{"compound": "gas-phase reaction GaHF2 → GaF2 + H", "method": "a collision-limit estimate on ωB97M-V//PBE0-D3(BJ)", "remark": "not checked against measurements", "log10 of an upper bound on the high-pressure rate constant in s⁻¹ (200 °C)": -20.3, "log10 of an upper bound on the high-pressure rate constant in s⁻¹ (300 °C)": -13.8, "log10 of an upper bound on the high-pressure rate constant in s⁻¹ (400 °C)": -9.3}
{"compound": "amorphous HfO2 with 6.7 OH groups/nm²", "system": "C atom (bonded to H, N and 2 C; one of 2 alike) of intact adsorbed SiH3(NiPr2), coverage 0.84 × 10¹⁴ cm⁻²", "method": "PBEsol ΔSCF on r2SCAN+rVV10 geometries", "remark": "not checked against measurements; one small patch, and a learned potential made the glass", "core-level C 1s binding-energy shift (relative to C bonded to H, N and 2 C in gaseous SiH3(NiPr2)) [eV]": -0.94}
{"compound": "α-cristobalite SiO2(101) slab with single (Q3) silanols at a coverage of 4.9 nm⁻²", "system": "N atom (in C11H24N3Zr; bonded to H, 2 C and Zr; donating an H bond to O) of reacted ZrCp(NMe2)3 (turned into C11H24N3Zr (with H from the slab, on O)), coverage 0.61 × 10¹⁴ cm⁻²", "method": "r2SCAN+rVV10", "remark": "other products may be lower", "bond length N-H [Å]": 1.02, "shortest bond length N-C [Å]": 1.47, "longest bond length N-C [Å]": 1.48, "bond length N-Zr [Å]": 2.50, "hydrogen-bond length from H to its acceptor (donated to O) [Å]": 2.22, "height above the adsorbate-free surface's top heavy atom [Å]": 1.6}
{"compound": "reaction SiCl* + H* → HCl* + Si* on Si-terminated ZrSi2(021) (axes c < a < b)", "method": "harmonic transition-state theory on optB88-vdW//rev-vdW-DF2", "remark": "the same calculation in rev-vdW-DF2 missed its lab check on barriers", "log10 of the forward rate constant in s⁻¹ (200 °C, per site at unit coverages)": -6.8, "log10 of the forward rate constant in s⁻¹ (300 °C, per site at unit coverages)": -3.3, "log10 of the forward rate constant in s⁻¹ (400 °C, per site at unit coverages)": -0.9, "log10 of the backward rate constant in s⁻¹ (300 °C, per site at unit coverages)": 9.6}
{"compound": "aqueous cleavage of the Si-N bond of SiCl(OH)2-NHSiH3 (a cluster model of nitride with leftover Cl) by acid hydrolysis with H3O⁺", "system": "extra explicit waters: 3, etchant: 1 M, mechanism: associative, path: alternative to the lowest found", "method": "r2SCAN-D4/SMD//B3LYP-D4", "remark": "this method missed its lab check; ωB97M-V's Si-N barriers are far below those from measured etch rates", "Gibbs energy barrier at 25 °C (largest rise from the reactants or any minimum reached first) [kJ/mol]": 65.7}
{"compound": "Pd2Si", "space_group": "P-62m", "system": "Si on Pd's site, the 3f Pd site", "method": "r2SCAN + dilute-defect thermodynamics", "remark": "not checked against measurements; the crystal distorts easily, so it may depend on the cell; may depend on the cell's size", "effective formation energy at low temperature (stoichiometric crystal) [eV]": 2.32}
{"compound": "α-Al2O3", "space_group": "R-3c", "system": "Sn on Al's site, charge +1, no free-carrier scattering, 1e20 defects/cm³", "method": "PBEsol (partly with r2SCAN force constants) + T-matrix and Boltzmann transport", "remark": "the same calculation in r2SCAN missed its lab check on dopants that give free carriers; the defect's scattering is probably a little low", "mean phonon-defect scattering rate from the force-constant change alone (2 THz) [ns⁻¹]": 0.12, "mean phonon-defect scattering rate from the force-constant change alone (3 THz) [ns⁻¹]": 0.66, "mean phonon-defect scattering rate from the force-constant change alone (4 THz) [ns⁻¹]": 2.4, "mean phonon-defect scattering rate from the force-constant change alone (6 THz) [ns⁻¹]": 19, "mean phonon-defect scattering rate from the force-constant change alone (8 THz) [ns⁻¹]": 57, "mean phonon-defect scattering rate from the force-constant change alone (12 THz) [ns⁻¹]": 93}
{"compound": "the aqueous equilibrium [Fe(H2O)6]³⁺ + C3H6NO2⁻ ⇌ [Fe(C3H7NO2)(OH)(H2O)4]²⁺ + H2O", "system": "ligand, in any protonation state: β-alaninate", "method": "r2SCAN-D4/SMD//B3LYP-D4 with 12 explicit outer waters", "remark": "the same calculation in ωB97M-V/SMD missed its lab check; the method's mean absolute error on like measurements is 1.9 log units", "log10 of the binding constant at 25 °C": 12.0}
{"compound": "HfCp2Me2 adsorbed on bare θ-TaN(0001), ending in Ta", "system": "molecular adsorption, coverage 1.12 nm⁻²", "method": "r2SCAN+rVV10", "remark": "partly dissociated, with a bond stretched by over 18%; the surface is metastable, as it has a lower form; at best metastable, as a reacted form is lower in r2SCAN+rVV10", "net Bader charge on the adsorbate [e]": -1.68, "work function change on adsorption [eV]": -1.23}
{"compound": "atomic C adsorbate on the RuAl(100) surface with Al termination", "method": "optB88-vdW//rev-vdW-DF2", "remark": "the same calculation in rev-vdW-DF2 missed its lab check", "formation energy (against CH4(g) and H2(g)) [eV]": 2.47}
{"compound": "CH4 adsorbed on hydroxylated rutile SnO2(110), with 4.7 terminal OH and 4.7 bridging OH per nm²", "system": "coverage 0.78 per nm², intact", "method": "HSE06-D3//r2SCAN+rVV10", "remark": "not checked against measurements; depends on the slab's thickness", "adsorption energy (negative if bound) [eV]": -0.18}
{"compound": "amorphous TiO2 with 4.1 OH/nm²", "system": "reaction C3H9OSi* + H2 → C3H10OSi + H* at a full inhibitor layer of (dimethylamino)trimethylsilane (bound by SiMe3(NMe2) + H* → SiC3H9* + C2H7N; 3.4 per nm²), slab cell with a surface area of 1.46 nm²", "method": "rev-vdW-DF2//r2SCAN+rVV10", "remark": "r2SCAN+rVV10 missed its lab check on layers' densities and losses; one patch of a glass that a learned potential made", "activation barrier (from the adsorbed state) [eV]": 1.76, "transition-state energy (relative to the separated reactants) [eV]": 1.67, "reaction energy (from the separated reactants to the adsorbed products) [eV]": 1.63, "reaction energy (from the separated reactants to the separated products) [eV]": 2.12, "desorption energy of the gaseous product [eV]": 0.49}
{"compound": "gaseous AlHI", "system": "name: hydridoiodoaluminium", "method": "r2SCAN-D4//ωB97X-D3(BJ)", "remark": "not checked against measurements", "vertical ionization energy [eV]": 8.03, "vertical electron affinity [eV]": 1.12, "adiabatic electron affinity [eV]": 1.66, "anion vertical detachment energy [eV]": 2.00}
{"compound": "amorphous SiOₓ with x = 1.5 (modelled as Si44O66)", "system": "reaction Si-O + H2O → Si-OH + H-O of one molecule with one Si-O bond, at one 1.6 Å bond picked as typical, with the attacked Si bonded to 4 O, and the leaving O to 2 Si at an angle of 156° to the bond", "method": "r2SCAN on r2SCAN+rVV10 geometries", "remark": "not checked against measurements; the glass is a bond-switching model", "energy of the molecule beside the bond before it reacts (relative to the free gas and the empty glass) [eV]": 0.21}
{"compound": "diamond cubic silicon", "system": "substitutional Pt, total magnetic moment 0 μB for q = +2 and 1 μB for q = +1", "method": "HISS", "remark": "such values missed their lab check", "emission width at 0 K (electron capture at charge +2) [eV]": 0.12}
{"compound": "a-InGaZnO4 (cooling rate 270 K/ps)", "system": "O atom (bonded to 1 In, 1 Ga and 1 Zn at 1.80 to 2.05 Å), defect-free, melt-quenched sample 8", "method": "LAK on r2SCAN geometries", "remark": "such values missed their lab check; a learned potential made the glass", "quadrupole coupling C_Q of ¹⁷O [MHz]": 3.99}
{"compound": "clean (110) facet of Mo", "system": "H2 adsorbed on a full inhibitor layer of acetic acid (bound by AcOH → C2H3O* + O* + ½ H2; 3.9 per nm²), slab cell with a surface area of 1.54 nm²", "method": "transition-state theory on rev-vdW-DF2//r2SCAN+rVV10", "remark": "r2SCAN+rVV10 missed its lab check on layers' densities and losses", "log10 of the rate constant of molecular desorption in s⁻¹ (150 °C)": 12.6, "log10 of the rate constant of molecular desorption in s⁻¹ (250 °C)": 12.6, "log10 of the rate constant of molecular desorption in s⁻¹ (350 °C)": 12.5, "log10 of the rate constant of molecular desorption in s⁻¹ (450 °C)": 12.5}
{"compound": "tetragonal vanadium trialuminide", "space_group": "I4/mmm", "system": "TiAl3-type (D0_22), 0.2 at.% Al-rich", "method": "r2SCAN + transition-state theory with r2SCAN vibrations", "remark": "this method missed its lab check on diffusion in compounds; a lower path may exist", "Arrhenius activation energy at 300 °C of the net-transport (not tracer) diffusivity of Al (in the basal plane) [eV]": 3.21, "log10 of the net-transport (not tracer) diffusivity of Al in cm²/s at 100 °C (in the basal plane)": -43.6, "log10 of the net-transport (not tracer) diffusivity of Al in cm²/s at 300 °C (in the basal plane)": -28.4, "log10 of the net-transport (not tracer) diffusivity of Al in cm²/s at 400 °C (in the basal plane)": -24.2, "prefactor of the net-transport (not tracer) diffusivity of Al (in the basal plane) [cm²/s]": 0.6, "activation volume of the net-transport (not tracer) diffusivity of Al (in the basal plane) [atomic volumes]": 1.18}
{"compound": "BaZrO3 perovskite", "system": "(110) film at -2% biaxial strain, space group Imma, pseudocubic axes a ≤ b", "method": "PBEsol on r2SCAN+rVV10 geometries", "remark": "this method missed its lab check", "optical permittivity along a": 4.96, "optical permittivity along b": 4.96, "optical permittivity along c": 4.95}
{"compound": "C substituting for Si close to the interface between SiO2 and 4H-SiC(1-100)", "system": "on the 4H-SiC side, 2.0 Å from interface 1, site with 4 C nearest neighbors", "method": "r2SCAN meta-GGA", "remark": "one site in one model; shallow levels aren't counted", "stable charge with the Fermi level at the VBM of 4H-SiC [e]": 1, "stable charge with the Fermi level at the CBM of 4H-SiC [e]": -1}
{"compound": "Cl⁻ + AlF2 dissociation channel of isolated AlF2Cl⁻", "method": "ωB97M-V//ωB97X-D3(BJ)", "remark": "not checked against measurements", "dissociation energy at 0 K [eV]": 2.45}
{"compound": "uncovered (111) face of copper", "system": "C atom (bonded to 2 H and 2 C) of intact adsorbed EtCOOH, coverage 1.14 × 10¹⁴ cm⁻²", "method": "r2SCAN on r2SCAN+rVV10 geometries", "remark": "the hole is probably overscreened in this small cell; a charge-transfer final state, so the main line may lie higher", "Bader charge of C (with the core hole, counting its charge) [e]": -1.07, "adsorbate's gain of Bader electrons with the core hole (which overstates the charge transfer)": 0.52}
{"compound": "cubic niobium", "space_group": "Im-3m", "system": "freestanding (111) thin film (t = 0.48 nm), thickness 5 ML, temperature 300 K, current direction [10-1]", "method": "r2SCAN meta-GGA", "remark": "not checked against measurements", "ballistic conductance per width (Fermi level shifted by -0.2 eV) [G₀/nm]": 4.02, "ballistic conductance per width (Fermi level shifted by -0.1 eV) [G₀/nm]": 3.69, "ballistic conductance per width (Fermi level shifted by +0.1 eV) [G₀/nm]": 3.98, "ballistic conductance per width (Fermi level shifted by +0.2 eV) [G₀/nm]": 4.41}
{"compound": "cubic cobalt disilicide", "space_group": "Fm-3m", "system": "fluorite-type structure, in uniaxial strain normal to (100), lateral lattice held", "method": "r2SCAN meta-GGA", "remark": "run without spin, though a magnetic state lies lower at the highest stress", "strain energy (at 1.2% tensile strain) [meV/atom]": 1.3, "strain energy (at 3% tensile strain) [meV/atom]": 8.4, "strain energy (at 6% tensile strain) [meV/atom]": 31.9, "strain energy (at 9% tensile strain) [meV/atom]": 67.6, "strain energy (at 12% tensile strain) [meV/atom]": 113.3, "strain energy (at 15% tensile strain) [meV/atom]": 167.1}